cubic diamond (C), biaxially strained by +1% in the (111) plane
functional: GW (G0W0 from PBE)
computed Eg: 5.5 eV
experimental value: unstrained C (diamond, Fd-3m): band gap = 5.4 eV (300 K)

polar orthorhombic O2Zr, ε_[100] = -1.2%, uniaxial
functional: HSE06@PBE
computed Eg: 5.8 eV
experimental value: unstrained O2Zr (phase not stated): band gap = 5.8 eV

AuCu3-type Bi3La
functional: DFT-LDA
computed Eg: 0.0 eV

NaZnHF2 (Pmmm), at 5 GPa
functional: DFT-LDA
computed Eg: 2.7 eV

C2HfTi (Pmmn), +2.25% (010) biaxial strain, out-of-plane dimension fixed
functional: GGA-PBE
computed Eg: 0.0 eV

Al8Mo3 (C2/m), ε_[010] = -2%, uniaxial
functional: GGA-PBEsol
computed Eg: 0.0 eV

NiO (P42/mmc), +2% uniaxial strain along [100]
functional: GGA-PBE
computed Eg: 0.0 eV
experimental value: unstrained NiO (rock-salt, Fm-3m): band gap = 4.0 eV (approximate, gap for the d states)

cubic PbTiO3 (Pm-3m)
functional: GGA-PBEsol
computed Eg: 1.6 eV

Mo2S3Te (Imm2)
functional: PBE+D3(BJ)
computed Eg: 0.3 eV

spinel N4Sn3 (Fd-3m), at 6 GPa
functional: GGA-PBE
computed Eg: 0.5 eV
experimental value: N4Sn3 (γ, spinel, Fd-3m) at ambient pressure: band gap = 1.55 eV

BaCaO6Ti2 (P4/mmm), biaxially strained by +4.5% in the (001) plane
functional: DFT-LDA
computed Eg: 1.6 eV

LuCo3B2 (P6/mmm), on the lattice of ScCo3B2
functional: GGA-PBE
computed Eg: 0.0 eV
experimental value: unstrained LuCo3B2 (P6/mmm): band gap = 0 eV (a metal, no gap)